crystal  space group  functional  result
TiWO$_{4}$  #65  r2SCAN+U  mass density 7.41 g/cc; energy above the convex hull of competing phases 20 meV atom⁻¹
orthorhombic zinc germanium nitride  -  DFT-r2SCAN  mass density 6.07 g/cc; energy above the convex hull of competing phases -229 meV atom⁻¹; cohesive energy 4.07 eV/atom
Nb$_{3}$In  #123  DFT-r2SCAN  mass density 8.67 g/cc; cohesive energy 5.51 eV/atom; electronic density of states at the Fermi level N(E$_{F}$) 0.542 per eV per atom
AgAl$_{2}$SbTe$_{2}$  #119  r2SCAN+rVV10  mass density 4.98 g/cc; energy above the convex hull of competing phases 22 meV atom⁻¹; cohesive energy 3.40 eV/atom
W2Mn3Si  P63/mmc  DFT-r2SCAN  mass density 12.23 g/cc; energy above the convex hull of competing phases 48 meV atom⁻¹; cohesive energy 5.19 eV/atom; electronic density of states at the Fermi level N(E$_{F}$) 0.45 per eV per atom
ordered LiSr$_{0.5}$Ca$_{0.5}$CuSiS$_{4}$  #1  DFT-r2SCAN  mass density 2.95 g/cc; energy above the convex hull of competing phases 45 meV atom⁻¹; cohesive energy 4.24 eV/atom
Cu5S2Cl3  C2  DFT-PBEsol  mass density 4.46 g/cc; energy above the convex hull of competing phases 30 meV atom⁻¹; electronic density of states at the Fermi level N(E$_{F}$) 0.62 per eV per atom
brannerite-type magnesium metavanadate  -  DFT-r2SCAN  mass density 3.65 g/cc; energy above the convex hull of competing phases 13 meV atom⁻¹; cohesive energy 5.78 eV/atom